Simulation summary

rhombohedral ordered AlAs$_{0.5}$P$_{0.5}$ [R3m, No. 160], +1.5% biaxial strain in the (11-20) plane | SevenNet-0+D3(BJ) (machine-learned potential) | energy relative to the unstrained cell 4.255 meV/atom | mean in-plane stress, positive in tension 2.119 GPa